{"formula": "CoRu2PdGe4", "sg": "Pm, monoclinic", "xc": "PBEsol", "volume [Å³ per atom]": 14}
{"formula": "ZrPt2Se4Te2", "sg": "Cm, monoclinic", "xc": "BEEF-vdW", "calculated band gap [eV]": 0.0}
{"formula": "Ru2CoAl4", "sg": "R-3m, rhombohedral", "xc": "PBEsol", "elastic constant C33 [GPa]": 275.4, "elastic constant C44 [GPa]": 51.26, "Poisson's ratio (Hill average)": 0.327, "longitudinal speed of sound in a polycrystal [km/s]": 6.389, "transverse speed of sound in a polycrystal [km/s]": 3.241, "elastic Debye temperature [K]": 448.3}
{"formula": "Nb2Pd", "sg": "P4/nmm, tetragonal", "xc": "r2SCAN", "volume [Å³ per atom]": 17}
{"formula": "BaCdAsF", "sg": "P4/nmm, tetragonal", "xc": "PBEsol", "volume [Å³ per atom]": 23}
{"formula": "C2CuN2Se2", "sg": "C2/m, monoclinic", "case": "0.5 GPa", "xc": "MS-PBEl", "magnetic moment [μB per atom]": 0.1}
{"formula": "Ba2PtCu", "sg": "R3m, rhombohedral", "case": "(0001) plane strained biaxially by -1.5%", "xc": "r2SCAN", "density of states within about 0.2 eV of the Fermi level [states/eV per atom]": 0.882, "mean Fermi velocity [10⁵ m/s]": 3.231, "energy relative to the unstrained cell [meV/atom]": 4.235, "mean in-plane stress, positive in tension [GPa]": -1.206}
{"formula": "LaYH2I4", "sg": "C2/m", "xc": "HSE06+D3(BJ)", "remark": "doubtful: it includes the strain energy of another functional's geometry", "formation energy [eV per atom]": -1.7}
{"formula": "Ga2Al3BAs6", "sg": "Cm, monoclinic", "case": "(010) plane strained biaxially by +2.4%", "xc": "PET-OMAD-S (machine-learned potential)", "volume [Å³ per atom]": 22}
{"formula": "BaPtP6", "sg": "C2/m", "xc": "WC", "remark": "doubtful: the gap is so narrow that the bands may be crossed or inverted", "calculated band gap [eV]": 0.1}
{"formula": "Fe4IrCuGe2", "sg": "P-4m2, tetragonal", "xc": "MACE-MPA-0 (machine-learned potential)", "lowest optical phonon at the zone centre (negative if imaginary) [cm⁻¹]": 86.47}
{"formula": "Sr2Zn4GeSi3", "sg": "P-4m2, tetragonal", "case": "(001) plane strained biaxially by -1%", "xc": "r2SCAN", "density of states within about 0.2 eV of the Fermi level [states/eV per atom]": 0.180, "energy relative to the unstrained cell [meV/atom]": 1.743, "mean in-plane stress, positive in tension [GPa]": -1.512}
{"formula": "Sc2Ni2Zn", "sg": "Immm", "xc": "r2SCAN", "density of states within about 0.2 eV of the Fermi level [states/eV per atom]": 0.600}
{"formula": "Zr2N2O", "sg": "I4/mmm, tetragonal", "case": "(100) plane strained biaxially by +3%", "xc": "LDA", "volume [Å³ per atom]": 17}
{"formula": "TlSnSbBr6", "sg": "P312, trigonal", "case": "(0001) plane strained biaxially by -2.4%", "xc": "HSE06", "strain normal to the (0001) plane [%]": 3.968}
{"formula": "beta-zinc pyrovanadate", "xc": "optB88-vdW", "remark": "doubtful: the cells may differ in a second way, such as a distortion that only some of them made, so their differences needn't come from the stated change", "electron effective mass [electron masses]": 1.31}
{"formula": "PdGeS2Se", "sg": "C2/m", "xc": "r2SCAN+rVV10", "hole mass (harmonic mean over directions) [m_e]": 1.347}
{"formula": "scandium pyrogermanate", "sg": "C2/m, monoclinic", "case": "9 GPa", "xc": "PBEsol", "remark": "doubtful", "hole mass (harmonic mean over directions) [m_e]": 2.143}
{"formula": "Li2PbSnS2Se2", "sg": "P2, monoclinic", "case": "(001) plane strained biaxially by -0.75%", "xc": "PBEsol", "calculated band gap [eV]": 1.5}
{"formula": "FePdMg2N", "sg": "P4/mmm, tetragonal", "xc": "MACE-MPA-0 (machine-learned potential)", "volume [Å³ per atom]": 13}
{"formula": "Mg4Co8Al3Si", "sg": "Pm-3m, cubic", "xc": "r2SCAN+rVV10", "volume [Å³ per atom]": 12}
{"formula": "Ti6CoGa2", "sg": "P-62m, hexagonal", "xc": "r2SCAN+rVV10", "calculated band gap [eV]": 0.0}
{"formula": "TaNbV2C3", "sg": "R3m", "xc": "MACE-MPA-0 (machine-learned potential)", "formation energy [eV per atom]": -0.5}
{"formula": "ZrSn2S4Se2", "sg": "C2/m, monoclinic", "xc": "HSE06+D3", "volume [Å³ per atom]": 24}
{"formula": "Li3WO3H3", "sg": "R3, rhombohedral", "xc": "MACE-MPA-0 (machine-learned potential)", "remark": "without LO-TO splitting", "highest zone-center phonon [cm⁻¹]": 1492}
{"formula": "CsMnSb", "sg": "P4/nmm, tetragonal", "xc": "SCAN", "calculated band gap [eV]": 0.9}
{"formula": "Cs4K2SbP", "sg": "P-6m2", "case": "+1% uniaxial strain along [0001]", "xc": "PBEsol", "calculated smallest direct gap [eV]": 0.395}
{"formula": "Ti4NiGaN2", "sg": "P-6m2, hexagonal", "xc": "BLYP", "calculated band gap [eV]": 0.0}
{"formula": "ZrV2C", "sg": "Cmcm", "xc": "PBEsol", "density of states within about 0.2 eV of the Fermi level [states/eV per atom]": 0.742}
{"formula": "NaLiZnTe2", "sg": "P3m1, trigonal", "case": "(0001) plane strained biaxially by +3%", "xc": "HSE06", "electron effective mass [electron masses]": 0.14}
{"formula": "Ti2WCr3", "sg": "P4/mmm, tetragonal", "xc": "PBEsol", "elastic constant C13 [GPa]": 116.6, "elastic constant C33 [GPa]": 274.1, "elastic constant C44 [GPa]": 52.50, "largest spin moment on one atom [μB]": 0.731, "Poisson's ratio (Hill average)": 0.333, "longitudinal speed of sound in a polycrystal [km/s]": 5.575}
{"formula": "Ca5PdAg4", "sg": "P4/mmm, tetragonal", "xc": "PBEsol", "remark": "without LO-TO splitting", "highest zone-center phonon [cm⁻¹]": 219}